Calculated properties

r2SCAN predicts that CaAgZnGa2 in I-4m2, No. 119 has an unscreened free-electron (Drude) plasma energy of 6.49 eV, a smallest principal Drude plasma energy ħω_p of 6.06 eV, an energy of the lowest-lying plasmon of 12.17 eV, a plasmonic figure of merit −ε′/ε″ at 633 nm of 0.49, a solar energy absorption of an opaque layer of 34 % and a luminous transmittance of a 10 nm thick film of 37 %.

r2SCAN predicts that CaNi2Ga in R-3m, No. 166 has a hyperbolic spectral bandwidth Δ(ħω) of 0.34 eV and an interband ε_2 averaged over 800–2500 nm of 11.

r2SCAN predicts that YAgZn11 in C2/m, No. 12 has a reflectance (λ = 450 nm) of 67 %, a reflectance (λ = 550 nm) of 62 %, a reflectance (λ = 633 nm) of 63 % and a reflectance (λ = 650 nm) of 64 %.

r2SCAN predicts that BaRh4As2 in P4_2/mnm, No. 136 has an unscreened free-electron (Drude) plasma energy of 3.58 eV, a smallest principal Drude plasma energy ħω_p of 2.54 eV, an energy of the lowest-lying plasmon of 16.18 eV, a plasmonic figure of merit −ε′/ε″ at 633 nm of 0.29, a solar energy absorption of an opaque layer of 39 % and a luminous transmittance of a 10 nm thick film of 22 %.

r2SCAN gives RaAgO2 in P4/mmm, No. 123 an unscreened free-electron (Drude) plasma energy of 4.12 eV, a smallest principal Drude plasma energy ħω_p of 0.29 eV, an energy of the lowest-lying plasmon of 2.32 eV, an onset of interband transitions of 1.01 eV, an above-plasmon transparency window width of 0.00 eV and a solar energy absorption of an opaque layer of 56 %.

r2SCAN+U gives RbKPuF6 in P-31c a magnetization of 0.24 T.

r2SCAN+rVV10 gives Rb4Bi3SbSe8 in R-3m, No. 166 a formation energy per atom of -0.9 eV/atom.

r2SCAN+rVV10 predicts that Y4SiBiSe2 in P2/m has an Y 4d contribution to N(E_F) in states per eV per Y atom of 0.40, a Si 3p contribution to N(E_F) in states per eV per Si atom of 0.092, a Bi 6s contribution to N(E_F) in states per eV per Bi atom of 0.002, a Bi 6p contribution to N(E_F) in states per eV per Bi atom of 0.091 and a Se 4p contribution to N(E_F) in states per eV per Se atom of 0.052.